Simulation summary

crystal & symmetry & functional & result \\
\hline
Ag2AuGeSe4 & I-4 & r2SCAN+rVV10 & density of states at the Fermi energy including spin-orbit interaction 0.73 per eV per atom \\
Rh$_2$IrAl & I4/mmm & r2SCAN & density of states at the Fermi energy including spin-orbit interaction 0.42 per eV per atom; SOC-corrected cohesive energy 5.63 eV atom⁻¹ \\
CaFeAuP & P4/nmm & r2SCAN & density of states at the Fermi energy including spin-orbit interaction 0.35 per eV per atom \\
ScPt$_2$Si$_3$ & C2/m & r2SCAN & density of states at the Fermi energy including spin-orbit interaction 0.23 per eV per atom; SOC-corrected cohesive energy 5.50 eV atom⁻¹ \\
Zr$_6$SnTe & Pm$\bar{3}$ & r2SCAN & density of states at the Fermi energy including spin-orbit interaction 1.13 per eV per atom \\
MnNb2Te4 & C2/m & r2SCAN & density of states at the Fermi energy including spin-orbit interaction 0.32 per eV per atom \\
TaNb$_2$Ir & Ama2 & r2SCAN & density of states at the Fermi energy including spin-orbit interaction 0.46 per eV per atom; SOC-corrected cohesive energy 7.18 eV atom⁻¹ \\
Ba2YIn2Bi4 & C2/m & r2SCAN+rVV10 & density of states at the Fermi energy including spin-orbit interaction 0.34 per eV per atom \\
V$_3$NiPt$_4$ & Pmmm & r2SCAN & density of states at the Fermi energy including spin-orbit interaction 0.81 per eV per atom; SOC-corrected cohesive energy 5.41 eV atom⁻¹ \\
SrMg$_{11}$Au & C2/m & r2SCAN & density of states at the Fermi energy including spin-orbit interaction 0.48 per eV per atom \\
Sc$_3$Ir$_2$In & P4/mmm & r2SCAN & density of states at the Fermi energy including spin-orbit interaction 0.32 per eV per atom \\
Hf4SnSb7 & Pm & r2SCAN & density of states at the Fermi energy including spin-orbit interaction 0.28 per eV per atom \\
Sr$_4$BiTe$_3$ & Pm$\bar{3}$m & r2SCAN+rVV10 & density of states at the Fermi energy including spin-orbit interaction 0.36 per eV per atom \\
La4Rh3Bi8 & P-4m2 & r2SCAN+rVV10 & density of states at the Fermi energy including spin-orbit interaction 0.69 per eV per atom \\
Ca2Pt12Ge7 & P-3 & r2SCAN & density of states at the Fermi energy including spin-orbit interaction 0.37 per eV per atom \\
Sc$_6$Pd$_5$Sn & Cmmm & r2SCAN & density of states at the Fermi energy including spin-orbit interaction 0.64 per eV per atom \\
FrAu & Cmcm & r2SCAN & density of states at the Fermi energy including spin-orbit interaction 0.013 per eV per atom \\
LaAu$_3$Te$_3$ & R$\bar{3}$ & r2SCAN+rVV10 & density of states at the Fermi energy including spin-orbit interaction 0.02 per eV per atom \\
Sc2NiAu & P4/mmm & r2SCAN & density of states at the Fermi energy including spin-orbit interaction 0.65 per eV per atom \\
NaIr2Ga2 & P4/mbm & r2SCAN & density of states at the Fermi energy including spin-orbit interaction 0.25 per eV per atom \\
Hf2Ir5Ga & Pbam & r2SCAN & density of states at the Fermi energy including spin-orbit interaction 0.47 per eV per atom \\
HfMnGa & Amm2 & r2SCAN & density of states at the Fermi energy including spin-orbit interaction 0.59 per eV per atom \\
Pd2IrSe2 & Ibam & r2SCAN & density of states at the Fermi energy including spin-orbit interaction 0.38 per eV per atom \\
tungsten mononitride (WN) & Pnma & r2SCAN & density of states at the Fermi energy including spin-orbit interaction 0.40 per eV per atom; SOC-corrected cohesive energy 6.43 eV atom⁻¹ \\
Y$_5$SnTe$_4$ & I4/m & r2SCAN+rVV10 & density of states at the Fermi energy including spin-orbit interaction 0.44 per eV per atom \\
scandium monobismuthide (ScBi) & P6$_3$/mmc & r2SCAN+rVV10 & density of states at the Fermi energy including spin-orbit interaction 0.21 per eV per atom \\
Zr4InSnN2 & P-6m2 & r2SCAN & density of states at the Fermi energy including spin-orbit interaction 0.43 per eV per atom \\
Hf3SbS8 & R-3m & r2SCAN+rVV10 & density of states at the Fermi energy including spin-orbit interaction 0.14 per eV per atom \\
Ba$_2$AcPaN$_4$ & P2/m & r2SCAN & density of states at the Fermi energy including spin-orbit interaction 0.07 per eV per atom \\
Ni$_7$As$_2$Te & I4/mmm & r2SCAN & density of states at the Fermi energy including spin-orbit interaction 0.65 per eV per atom \\
BiReO$_4$ & Cmcm & r2SCAN & density of states at the Fermi energy including spin-orbit interaction 0.20 per eV per atom \\
Ta3VMo & C2/m & r2SCAN & density of states at the Fermi energy including spin-orbit interaction 0.81 per eV per atom \\